With DFT (PBEsol), we obtain for the (110) surface of La2Co3 (Cmce) (8.5 Å film) a net magnetization of 0.35 Bohr magnetons per atom.